CdHgAsBr [R3m, #160], -2.4% [0001] uniaxial strain by GGA-PBEsol => avg. transverse strain εT 0.518 %
InVP₂Br₂ [Pm, #6], lattice parameters set to InVP₂I₂ values by r²SCAN => theoretical band-gap energy 0.51 eV